First-principles data

Formula, Symmetry, Method, Remark, Energy of mixing from La2SiBr2 and La2GeBr2 in the R-3m structure [meV/atom]
monoclinic Br4 Ge1 La4 Si1, "P2/m, #10", LDA, doubtful: it includes the strain energy of another functional's geometry, -0.016